First-principles data

wurtzite-derived magnesium germanium nitride, (010) face, 13.3 Å slab | PBEsol | ionization potential: 5.53 eV
tetragonal LaCoSi (P4/nmm, no. 129), (100) face, 4.0 Å slab | LDA | ionization potential: 3.24 eV